DFT results

Q: What does ωB97M-V//ωB97X-D3(BJ) give for gaseous Ru(MeCp)H (name: hydrido(methylcyclopentadienyl)ruthenium)?
A: The Ru 4d component of the MO emptied upon vertical ionization is 78 %, the C 2p component of the MO emptied upon vertical ionization is 13 %, the H 1s component of the MO emptied upon vertical ionization is 6 % and the rms radius of the hole orbital for vertical ionization is 1.4 Å.

Task: estimate the optB88-vdW//rev-vdW-DF2 result for *Si2H6 + *I → *SiH3SiH2 + *HI on MoSi2(10-11) (hexagonal, Si-terminated) (remark: the same calculation in rev-vdW-DF2 missed its lab check; the surface itself rearranges).
Answer: reaction barrier referenced to the separately adsorbed reactants 1.58 eV

Task: estimate the transition-state theory on RPBE//r2SCAN+rVV10 result for the reaction SiCl2(g) + H* → SiHCl2* (insertion in a surface bond) at a surface Ge atom next to Ge on hydrogen-covered silicon (001) 2×1 surface (A = 2.36 nm² per surface cell) (remark: not checked against measurements).
Answer: base-10 logarithm of the per-site rate (s⁻¹, per free site) of barrier crossing from the gas at 1 Torr and 400 °C -4.6, base-10 logarithm of the per-site rate (s⁻¹, per free site) of barrier crossing from the gas at 1 Torr and 600 °C -3.1, base-10 logarithm of the per-site rate (s⁻¹, per free site) of barrier crossing from the gas at 1 Torr and 800 °C -2.2 and base-10 logarithm of the per-site rate (s⁻¹, per free site) of barrier crossing from the gas at 1 Torr and 1000 °C -1.5

Q: What does HSE06 on r2SCAN geometries give for a Ga atom (bonded to 4 O and 1 H; to 4 O without the defect; 1.97 Å from the defect) at interstitial H (charge -1; as H on metal; nearest metals Zn at 1.6 Å, Ga at 2.0 Å, Zn at 2.2 Å, Zn at 2.8 Å and Ga at 2.9 Å) in a-InGaZnO4 cooled at a rate of 3 × 10¹² K/s (remark: such values missed their lab check; a learned potential made the glass; usually not the lowest form at this charge)?
A: The NQCC C_Q for Ga-71 is -15.4 MHz.

Q: What does r2SCAN+rVV10//rev-vdW-DF2 give for the reaction Co(CO)* → Co* + CO* on Co/Si-terminated CoSi(100) precovered with 13.7 Si per nm² (in-plane cell area 1.17 nm²) (remark: this method puts whole depositions too far uphill; an adsorbed state may be short-lived; the slab's lower magnetic state isn't used)?
A: The ΔrE for separately adsorbed species is 1.45 eV.

Q: What does HSE06 on r2SCAN+rVV10 geometries give for lanthanum replacing hafnium paired with a vacancy of oxygen at the 180-degree domain wall on (010) in polar orthorhombic (Pca21) HfO2 (defect complex of charge +1 at (0, 0, 0) and (-0.25, -0.25, -0.25) in the paraelectric parent cell, 3-coordinated O site, one per 53 Å² of wall, tetragonal pattern unreversed, polar layers unshifted, oxygen staying within its cation tetrahedron as the wall advances) (remark: not checked against measurements)?
A: The domain-wall propagation barrier in the absence of the defect, at equal wall area is 0.254 eV.

Q: What does DD-r2SCAN give for a Si-on-N substitution in hexagonal GaN (net spin moment: 1 μB for charge 0, 0 μB for charge -1) (remark: from an extrapolated curve; such barriers missed their lab check, and real ones can be far lower)?
A: The classical hole capture barrier at charge -1 from the configuration coordinate diagram is 1.25 eV.

Q: What does DFT-r2SCAN give for the Si vacancy on Ni-terminated δ-Ni2Si(100) (bulk-truncated surface, most stable termination) (remark: this method missed its lab check on pure metals' adatoms; its lowest form is Ni vacancy plus Ni on Si's site; a lower path may exist; uses lower magnetic states in which it wasn't relaxed)?
A: The activation energy for migration along [010] is 1.50 eV, the activation energy for diffusion along [010] (formation + migration), stoichiometric crystal at 300 °C is 2.95 eV, the ΔE_mig (∥ [010], relative to lowest metastable state on path) is 1.35 eV, the TS energy along [010] relative to the unreconstructed defect is 1.23 eV, the Em⊥, migration barrier perpendicular to the [010] direction is 2.64 eV and the ΔEf + ΔEm for diffusive transport perpendicular to [010], stoichiometric crystal at 300 °C is 4.08 eV.

Task: estimate the r2SCAN+rVV10 result for In-doped layered hexagonal Al0.83Sc0.17N (12.5% of cation sites, layers held flat) (fully relaxed, single Al34Sc8In6N48 SQS).
Answer: effective coordination number around Al 4.4, mean bond length around Al 1.966 Å, effective coordination number around In 4.8, mean bond length around In 2.162 Å, effective coordination number around Sc 4.8 and mean bond length around Sc 2.108 Å

Task: estimate the DFT-PBEsol result for polar orthorhombic (space group No. 29) HfO2 co-substituted with La (3.12% of cation sites) and Gd (3.12% of cation sites) plus compensating O-site vacancies (1.56% of O sites) (fully relaxed, single Hf30LaGdO63 SQS) (remark: not checked against measurements).
Answer: ε∞ (mean) 5.11

Q: What does HSE06-D3//r2SCAN+rVV10 give for SiH2I2 adsorbed on hydroxylated wurtzite ZnO(10-10), with 3.0 terminal OH, 3.0 bridging OH and 3.0 H2O per nm² (coverage 0.75 per nm², intact) (remark: not checked against measurements; at best metastable, as a reacted form is lower in r2SCAN+rVV10)?
A: The Ead (negative values indicate attraction to the surface) is -1.49 eV.

Task: estimate the BEEF-vdW on rev-vdW-DF2 geometries result for an ordered monolayer of the silanetriol C12H25F3O3Si (O-H* + R-Si(OH)3 → O-Si(OH)2R* + H2O, R = 12,12,12-trifluorododecyl) on (101) surface of α-cristobalite SiO2 with a single-silanol density of 4.9 nm⁻² (packing density 2.45 molecules/nm², 1 per supercell) (remark: not checked against measurements; the silanes aren't cross-linked).
Answer: reaction energy per molecule relative to the uncoated surface and gas-phase molecules (negative = favorable) -1.51 eV

Task: estimate the optB88-vdW//rev-vdW-DF2 result for the surface dissociation step H2(ad) → 2 H(ad) on iridium(111) with a pre-existing fluorine coverage of 7.8 atoms per nm² (in-plane cell area 1.03 nm²) (remark: the same calculation in rev-vdW-DF2 missed its lab check on clean surfaces' barriers; an adsorbed state may be short-lived).
Answer: activation barrier relative to the adsorbed reactant 0.08 eV

Task: estimate the DFT-PBEsol result for randomly placed interstitial O atoms in Ni2Al3 [P-3m1] (12.0 per 100 lattice sites, begun on the site that a DFT search chose) (remark: the interstitials may not be on their most stable site; many interstitials left their starting site; not fully relaxed).
Answer: crystal density 4.79 g/cm³ and volume change relative to the perfect crystal with the same number of lattice sites (uncertainty at least 0.5 percentage points) 7.0 %

Q: What does ωB97X-D3(BJ) give for gaseous SiF3(OAc)⁻ (doublet, anion of: (acetato)trifluorosilane)?
A: The shortest Si–F bond length (central atom to ligand) is 1.628 Å, the longest Si–F distance from the central atom to a ligand is 1.655 Å, the shortest Si–O bond length (central atom to ligand) is 1.717 Å, the longest Si–O distance from the central atom to a ligand is 1.806 Å, the narrowest F–Si–F angle is 93 deg and the maximum bond angle θ(F-Si-F) is 110 deg.

Q: What does HSE06 on r2SCAN geometries give for a Ga atom (neighbours O at 1.81, 1.86, 1.87 and 1.89 Å; nearest metal Ga at 2.89 Å; 4.01 Å from the defect) at an O vacancy (charge +1; the missing O was bonded to 3 Ga; nearest metals Ga at 1.2 Å, Ga at 1.8 Å, Ga at 3.3 Å, Ga at 3.6 Å and Ga at 3.6 Å) in amorphous In-Ga-O with In:Ga = 1:5 (remark: not checked against measurements; a learned potential made the glass; this method's Ga and In couplings were 30 to 70% too small in two measured radicals; the isotropic part lacks core polarization; this form is never the stable one in HSE06)?
A: The isotropic component of the ⁶⁹Ga hyperfine coupling tensor is 376 MHz, the ⁶⁹Ga hyperfine tensor principal component with the smallest absolute value is 364 MHz, the principal value of A(⁶⁹Ga) with the second-largest magnitude is 364 MHz and the ⁶⁹Ga hyperfine principal value (largest in magnitude) is 400 MHz.